compound & space group & case & functional & remark & highest zone-center phonon frequency [cm⁻¹] \\
\hline
HfPt2Ga & #194 & +1.5% equibiaxial strain in (11-20), other strain components zero & DFT (PBEsol) & without LO-TO splitting & 217 \\
Au2AgSn3In2 & C222 & on the lattice of Au2Ni3AgIn2 & DFT (r2SCAN) & without LO-TO splitting & 289 \\
MgZr2Al & #139 & - & DFT (PBEsol) & without LO-TO splitting & 307 \\
BaPt4Al & #216 & - & hybrid DFT (HSE06) & without LO-TO splitting & 213 \\